initially bare cubic TaN(100), then modified (N replaced by 3 Cl: 1.3 per nm²), recoil ejection of Cl from the surface, Cl recoil perpendicular to and away from the surface, outermost site, 1 Cl–Ta surface bond, cell area 0.77 nm², 0 K | r2SCAN | Cl–Ta bond length to the surface before the recoil: 2.37 Å | atoms-in-molecules (AIM) charge on the kicked Cl before the impulse: -0.62 e | mean Bader charge ⟨q_Ta⟩ of its bonding partners before the recoil: 2.17 e